First-principles data

crystal; symmetry; system; theory; remark; result; experiment
Rh6Al6SiGe2; R-3, #148; -; PET-MAD-S 1.6 (machine-learned potential); -; energy of formation -0.78 eV per atom; -
MgAu6; P4/mmm, #123; neutral Vac_Mg, supercell of 28 atoms, under magnesium-rich conditions; DFT-HSE06; doubtful: it includes the strain energy of another functional's geometry; defect formation energy 1.99 eV; -
CoIn2; -; (101) film, around 8 angstroms thick, outermost cobalt swapped out for iron; DFT-PBEsol; -; "density of states within about 0.2 eV of the Fermi level 0.839 states/eV per atom; spin polarisation near the Fermi level -23.93 %; largest spin moment on one atom 1.906 μB"; -
NaAlSe2; I-42d, #122; -; DFT-PBEsol; -; "density 3.340 g/cm³; mean distance to the nearest neighbour 2.517 Å; lattice constant a 6.642 Å; lattice constant c 9.372 Å; mean distance from Na to its 4 nearest neighbours 2.894 Å"; -
ScPd5Te; P4/mmm, #123; Br_Te, on 1 of 4 sublattice sites; DFT (LDA); -; density of states within about 0.4 eV of the Fermi level 0.414 states/eV per atom; -
TaRu3; R-3m, #166; (0001)-oriented surface, 21.9 Å slab; DFT-HSE06; -; density of states within about 0.2 eV of the Fermi level 0.788 states/eV per atom; -
Co4PdSe8; I-4m2, #119; -; DFT-r2SCAN; -; density of states within about 0.4 eV of the Fermi level 0.510 states/eV per atom; -
Mn3Ga4; R-3m; (0001) surface, 6.5 Å film; DFT-r2SCAN; doubtful: the cells may be in different spin or electronic states, so their differences needn't come from the stated change; largest spin moment on one atom 3.627 μB; -
Ti3AlC2; P63/mmc; Au substituting for Al, 1 in 8; vdW-DF3-opt1; doubtful: it includes the strain energy of another functional's geometry; substitution energy 0.20 eV; -
titanite-type CaGe2O5; C2/c; Fe substituting for Ge (6-fold site), 1 in 8; mBEEF; -; "net spin moment of the cell 4 μB; largest spin moment on one atom 3.277 μB"; -
Sn2PtS6; R-3, #148; -; PET-OMat-S+D3(BJ) (machine-learned potential); "doubtful: it relaxed to a cell whose proportions differ from the given one's by over 8%; without LO-TO splitting"; top optical phonon 332 cm⁻¹; -
YNbIr2Sb2; Pmn21; (100) surface, 8.9 Å film; DFT-HSE06; -; calculated smallest direct gap 0.427 eV; -
Ca2ScPd3; -; (101) film, around 10 Å in thickness, indices relative to the ordered structure's axes, outermost Ca exchanged for La; MVS; -; density of states within about 0.2 eV of the Fermi level 0.678 states/eV per atom; -
Nb3TiC2Ge2; P3m1; (11-20) surface, 7.9 Å film; DFT-r2SCAN; -; surface energy 2.31 J/m²; -
monoclinic BaBiO3; C2/m; -; DFT-r2SCAN; -; "lattice constant a 10.65 Å; lattice constant b 6.156 Å; lattice constant c 6.214 Å; density 7.880 g/cm³; mean distance to the nearest neighbour 2.262 Å; β of the conventional cell 125.3 °"; "a = 4.354 Å (perovskite, pseudo-cubic cell parameter of monoclinic crystal, powder x-ray diffraction, on the paper's own axes); BaBiO3 (orthorhombic): density 7.88 g/cm³"
AgIn4; I4/mmm; -; MACE-MPA-0 (machine-learned potential); -; "shear modulus (Hill average) 5.40 GPa; Young's modulus (Hill average) 15.47 GPa; elastic constant C11 50.06 GPa; elastic constant C12 33.50 GPa; elastic constant C13 33.98 GPa; elastic constant C33 44.87 GPa"; -
FeRhNi2; I4/mmm; (100) surface, 3.6 Å film; DFT-HSE06; -; net moment 1.63 μB per atom; -
CaRuP; P4/nmm, #129; (100)-oriented surface, 12.1 Å slab; HSE12; -; density of states within about 0.2 eV of the Fermi level 0.337 states/eV per atom; -
LaRh2B2N; I4/mmm, #139; neutral Vac_Rh, 30-atom supercell, referenced to the pure elements; r2SCAN+SOC; doubtful: it includes the strain energy of another functional's geometry; defect formation energy 2.92 eV; -
Zr2Co12GaSi6; Pm, #6; pair in the far arrangement; DFT-r2SCAN; -; interaction energy of the pair (negative for attraction) 0.586 eV; -
Sc2RuZn4; P4/nmm, #129; (100)-oriented surface, 13.4 Å slab; HISS; -; work function 4.04 eV; -
Sr2La2CoTe2O12; R-3, #148; -; DFT-r2SCAN; doubtful: two programs disagree under PBEsol; largest spin moment on one atom 2.632 μB; -
ordered W0.8Mo0.2GeSi; P1, #1; Bi_Ge (next to 2 Ge, 3 Si and 5 W), on 1 of 10 sublattice sites; DFT-r2SCAN; -; density of states within about 0.4 eV of the Fermi level 0.171 states/eV per atom; -
HfAuIn; Cmcm, #63; (001)-oriented surface, 6.8 Å slab; DFT-r2SCAN; -; "mean distance to the nearest neighbour 2.776 Å; distance between the film's outermost nuclei 6.035 Å; shortest distance between two atoms 2.731 Å"; -